Calculated properties

formula  case  theory  remark  result
NiCp2 adsorbed on Ru(0001), with a full layer of H in fcc hollows  coverage 0.99 per nm², intact  r2SCAN+rVV10  -  adsorbate net charge from Bader analysis 0.21 e; change in work function on adsorption (ΔΦ) -1.18 eV; modulus of the adsorbate's Hirshfeld-projected spin magnetic moment 1.67 Bohr magnetons
C2H6/θ-TaN(0001) with a full monolayer of NH on the next-layer N positions  coverage 1.12 per nm², intact  r2SCAN+rVV10  an idealized termination  adsorbate net charge from Bader analysis -0.01 e; change in work function on adsorption (ΔΦ) 0.01 eV
EtNH2 adsorbed on amorphous SiO2 with 4.1 OH per nm²  coverage 0.69 per nm², intact  r2SCAN+rVV10  one small patch, and a learned potential made the glass; the surface is metastable, as it has a lower form  adsorbate net charge from Bader analysis 0.13 e; adsorption-induced vacuum level shift -0.01 eV
H2S adsorbed on Ge(100)-(2×1), with one SH and one H on each dimer, and every SH on the same side of the row  coverage 0.78 per nm², intact  r2SCAN+rVV10  -  adsorbate net charge from Bader analysis -0.02 e; adsorption-induced vacuum level shift 0.09 eV
N2 adsorbed on TiN(111), with a full layer of O in the places of the next N  coverage 1.08 per nm², intact  r2SCAN+rVV10  an idealized termination  adsorbate net charge from Bader analysis 0.00 e; change in work function on adsorption (ΔΦ) -0.01 eV
CH3NHCCH2 adsorbed on the Rh(111) surface  -  rev-vdW-DF2  -  q_ads (Bader) -0.08 e; work function change upon adsorption at one adsorbate per 1.01 nm² -1.08 eV; harmonic ν_max of the adsorbate 3321 1/cm
Mo(PF3) adsorbed on Si-terminated tetragonal MoSi2(112)  -  rev-vdW-DF2  -  q_ads (Bader) -0.03 e; work function change upon adsorption at one adsorbate per 1.24 nm² 0.25 eV; harmonic ν_max of the adsorbate 806 1/cm
MoH2Cp2 adsorbed on Mo(110) precovered with 1.1 (Cp) per nm²  1.75 nm² cell  rev-vdW-DF2  it may split as it lands  q_ads (Bader) -1.61 e; ΔΦ_ads -0.58 eV; harmonic ν_max of the adsorbate 3148 1/cm
IrF2 adsorbed on Si-terminated IrSi(011) (axes b < a < c)  -  rev-vdW-DF2  some starts fell apart, so it may be short-lived  q_ads (Bader) -1.10 e; work function change upon adsorption at one adsorbate per 1.57 nm² 0.95 eV; harmonic ν_max of the adsorbate 571 1/cm
COH adsorbed on the Si-terminated NiSi2(111) surface  -  rev-vdW-DF2  -  q_ads (Bader) -1.25 e; work function change upon adsorption at one adsorbate per 1.15 nm² -0.08 eV; harmonic ν_max of the adsorbate 3587 1/cm
Cu(CH3N(CH3)CH2C(CH3)O) fragment adsorbed on the (111) surface of copper  -  rev-vdW-DF2  -  q_ads (Bader) 0.30 e; work function change upon adsorption at one adsorbate per 0.9 nm² -1.95 eV; harmonic ν_max of the adsorbate 3054 1/cm
Rh(cyclo[CCHCHCHCH])(CO)2 adsorbed on Al/Rh-terminated RhAl(110)  -  rev-vdW-DF2  -  q_ads (Bader) -1.57 e; work function change upon adsorption at one adsorbate per 1.77 nm² 0.01 eV; harmonic ν_max of the adsorbate 3093 1/cm
Mo2N(001) slab (β phase, Mo/N termination) with Mo(HCl)(NH)Cl3 adsorbed  -  rev-vdW-DF2  -  q_ads (Bader) -1.24 e; work function change upon adsorption at one adsorbate per 1.08 nm² -0.38 eV; harmonic ν_max of the adsorbate 3357 1/cm
SO2 on the bare p(2×2)-reconstructed Si(100) surface with buckled dimers  coverage 0.85 per nm², intact  r2SCAN+rVV10  -  adsorbate net charge from Bader analysis -1.62 e; adsorption-induced vacuum level shift 0.15 eV
Ni(CO) on Al/Ni-terminated NiAl(110)  -  rev-vdW-DF2  -  q_ads (Bader) -0.47 e; work function change upon adsorption at one adsorbate per 0.94 nm² 0.19 eV; harmonic ν_max of the adsorbate 2000 1/cm
CHF3 adsorbed on monolayer MoS2 (freestanding)  coverage 0.72 per nm², intact  r2SCAN+rVV10  -  adsorbate net charge from Bader analysis -0.02 e; adsorption-induced vacuum level shift 0.21 eV